PBEsol gives B2GaLuO6 (R-3) a formation energy from the elements of -2.69 eV/atom.
r2SCAN+rVV10 predicts that BiInSeSn (P3m1) has a formation energy from the elements of -0.26 eV/atom.
SCAN+rVV10 predicts that AgAuCs4Cu2 (Pmm2) (remark: doubtful: it includes the strain energy of another functional's geometry) has a formation energy from the elements of 0.07 eV/atom.
optB88-vdW gives Cd2CuGaTe4 (I-42m) (remark: doubtful: it includes the strain energy of another functional's geometry) a formation energy from the elements of -0.31 eV/atom.
WC gives Cs2MgC2O6 (R-3m) (remark: doubtful: it includes the strain energy of another functional's geometry) a formation energy from the elements of -1.91 eV/atom.
optB86b-vdW gives AsCMgSc2 (P4/mmm) a formation energy from the elements of -0.70 eV/atom.
PBEsol predicts that CdMgO5Zn3 (Imm2) has a formation energy from the elements of -1.62 eV/atom.
rev-vdW-DF2 predicts that Cu2VS4 (P-42m) has a formation energy from the elements of -0.65 eV/atom.
HSE06 gives Ca6Se3O2 (C2/m) a formation energy from the elements of -2.08 eV/atom.
HSE06 predicts that Cs4Ca2MgZnAs4 (I-42m) has a formation energy from the elements of -0.78 eV/atom.
HSE06 gives Cu2PtTi (P4mm) (remark: doubtful: it includes the strain energy of another functional's geometry) a formation energy from the elements of -0.32 eV/atom.
HSE06 gives Lu2GeMoO8 (I-4) a formation energy from the elements of -2.69 eV/atom.